First-principles data

V_O near the a-HfO₂/1L-WS₂ interface, molecular O₂ reference state, Fermi level at E_v of the WS₂ monolayer, site bonded to 4 Hf lying 5.2 Å into amorphous HfO₂ from interface 1 / HISS (remark: one site in one model; includes a wider rearrangement of the stack; not converged with the cell's size; a lower structure may be missing; not checked against measurements) / E_form(q = +2): 0.00 eV
CHCC* on Ru(101̄1) / r2SCAN+rVV10//rev-vdW-DF2 (remark: the same calculation in rev-vdW-DF2 missed its lab check) / reaction energy of formation from gaseous CH₄ and gaseous H₂: 3.14 eV